Calculated properties

Within r2SCAN, a (001)-oriented surface of Pt<sub>4</sub>YGe in Pmma (t<sub>film</sub> = 20.5 Å) is found to have a work function Φ of 3.8 eV.